Computed values

## TaPd6Pt (I4/mmm)
r2SCAN meta-GGA results
real dielectric function ε1(633 nm): -8.6
optical dielectric constant (imaginary part, 633 nm): 31

## LaZn (Pnma)
r2SCAN meta-GGA results
real dielectric function ε1(633 nm): -7.4
optical dielectric constant (imaginary part, 633 nm): 29